DFT results

Crystal, Space group, System, Method, Result
orthorhombic AgNO2, "Imm2, orthorhombic", +1.2% [100] uniaxial strain, LDA, direction-averaged hole mass mh (harmonic mean) 1.324 mₑ; energy difference ΔE with respect to the unstrained lattice 0.132 meV atom⁻¹; stress along the uniaxial loading direction (positive for tension) 0.277 GPa
monoclinic ordered WSe0.25S1.75, "Cm, monoclinic", -, r2SCAN+D3(BJ), direction-averaged hole mass mh (harmonic mean) 0.667 mₑ